Task: estimate the transition-state theory on ωB97M-V//r2SCAN+rVV10 result for the reaction Mo(CO)6 → Mo(CO)5* + CO at a full inhibitor layer of acetylacetone (enol) (bound by Hacac + NH2* → C5H7O2* + NH3; 3.4 per nm²), less one molecule per cell, on non-crystalline Si3N4 with 4.3 surface NH2 and 4.3 surface NH per square nanometer (in-plane cell area 1.16 nm², pressure of the gas 10 Pa) (remark: not checked against measurements; from a constrained structure, not a true saddle; its edge-sharing tetrahedra may be unusually reactive; one patch of a glass that a learned potential made; the slab has a lower form; with estimated vibrations).
Answer: log10 of the rate constant of the reaction from the adsorbed state in s⁻¹ (250 °C) -5.8